orthorhombic MgAg₃Ga₂ (space group #65)
functional: DFT-r2SCAN
permittivity at 633 nm (ε1): -19
permittivity at 633 nm (ε2): 19

MnFe2SnN (space group P4/mmm)
functional: DFT-r2SCAN
permittivity at 633 nm (ε1): 2.6
permittivity at 633 nm (ε2): 22

monoclinic Y₆SiP₂Te₃ (space group #12)
functional: r2SCAN+rVV10
permittivity at 633 nm (ε1): 6.4
permittivity at 633 nm (ε2): 7.8

NiPd5Zn6 (space group Cmmm)
functional: DFT-r2SCAN
permittivity at 633 nm (ε1): -7.3
permittivity at 633 nm (ε2): 12

cubic NbVFe₄ (space group #216)
functional: DFT-r2SCAN
permittivity at 633 nm (ε1): -3.2
permittivity at 633 nm (ε2): 27

orthorhombic Cu₅AlSi (space group #63)
functional: DFT-r2SCAN
permittivity at 633 nm (ε1): -11
permittivity at 633 nm (ε2): 21

tetragonal Ba₅Zn₄Al (space group #123)
functional: DFT-r2SCAN
permittivity at 633 nm (ε1): -4.5
permittivity at 633 nm (ε2): 14

orthorhombic Sc₃ZrCo₂ (space group #26)
functional: DFT-r2SCAN
permittivity at 633 nm (ε1): 2.9
permittivity at 633 nm (ε2): 21

hexagonal Hf₄InC₂Bi (space group #187)
functional: DFT-r2SCAN
permittivity at 633 nm (ε1): -0.94
permittivity at 633 nm (ε2): 15

Au3Sn2Bi2 (space group C2/m)
functional: r2SCAN+rVV10
permittivity at 633 nm (ε1): -19
permittivity at 633 nm (ε2): 26

tetragonal CaIr₂Ga₂ (space group #139)
functional: DFT-r2SCAN
permittivity at 633 nm (ε1): -1.2
permittivity at 633 nm (ε2): 17

tetragonal VPdPt₂ (space group #123)
functional: DFT-r2SCAN
permittivity at 633 nm (ε1): 10
permittivity at 633 nm (ε2): 42

monoclinic Sc₅Rh₂ (space group #15)
functional: DFT-r2SCAN
permittivity at 633 nm (ε1): -0.87
permittivity at 633 nm (ε2): 18

tetragonal Y₂MgNi (space group #123)
functional: DFT-r2SCAN
permittivity at 633 nm (ε1): -1.7
permittivity at 633 nm (ε2): 15

orthorhombic CaZn₂Al₄ (space group #65)
functional: DFT-r2SCAN
permittivity at 633 nm (ε1): -14
permittivity at 633 nm (ε2): 32

Y3Ga4Al4 (space group Immm)
functional: DFT-r2SCAN
permittivity at 633 nm (ε1): 3.1
permittivity at 633 nm (ε2): 26

monoclinic YRh₂In₂ (space group #11)
functional: DFT-r2SCAN
permittivity at 633 nm (ε1): -2.4
permittivity at 633 nm (ε2): 16

tetragonal ScFePH (space group #129)
functional: DFT-r2SCAN
permittivity at 633 nm (ε1): 1.7
permittivity at 633 nm (ε2): 18

NiIr (space group P4/mmm)
functional: DFT-r2SCAN
permittivity at 633 nm (ε1): -28
permittivity at 633 nm (ε2): 30

orthorhombic SrYCuSi₃ (space group #69)
functional: DFT-r2SCAN
permittivity at 633 nm (ε1): 7.1
permittivity at 633 nm (ε2): 16

Mg3Rh2PdSn3 (space group P-62m)
functional: DFT-r2SCAN
permittivity at 633 nm (ε1): -3.9
permittivity at 633 nm (ε2): 16

La2RhPd3P4 (space group P-4m2)
functional: DFT-r2SCAN
permittivity at 633 nm (ε1): 1.7
permittivity at 633 nm (ε2): 15

rhombohedral AcRh₂Sn (space group #166)
functional: DFT-r2SCAN
permittivity at 633 nm (ε1): 1.1
permittivity at 633 nm (ε2): 19

Pd6PtAg (space group Fm-3m)
functional: DFT-r2SCAN
permittivity at 633 nm (ε1): -15
permittivity at 633 nm (ε2): 16

orthorhombic ScZrNi (space group #62)
functional: DFT-r2SCAN
permittivity at 633 nm (ε1): 2.9
permittivity at 633 nm (ε2): 18

Mg6Ni16Ge7 (space group Fm-3m)
functional: DFT-r2SCAN
permittivity at 633 nm (ε1): -9.2
permittivity at 633 nm (ε2): 15

tetragonal TiNi₂Zn (space group #123)
functional: DFT-r2SCAN
permittivity at 633 nm (ε1): 4.1
permittivity at 633 nm (ε2): 18

orthorhombic Mg₃Rh₂In (space group #65)
functional: DFT-r2SCAN
permittivity at 633 nm (ε1): -3.4
permittivity at 633 nm (ε2): 14

CaMgCuGe2 (space group I-4m2)
functional: DFT-r2SCAN
permittivity at 633 nm (ε1): 3.6
permittivity at 633 nm (ε2): 18

hexagonal Y₂SnN (space group #194)
functional: DFT-r2SCAN
permittivity at 633 nm (ε1): -1.4
permittivity at 633 nm (ε2): 12

tetragonal La₃Zn₂In (space group #123)
functional: DFT-r2SCAN
permittivity at 633 nm (ε1): -2.6
permittivity at 633 nm (ε2): 22

trigonal CsV₂TeO₈ (space group #147)
functional: DFT-r2SCAN
permittivity at 633 nm (ε1): 1.1
permittivity at 633 nm (ε2): 0.11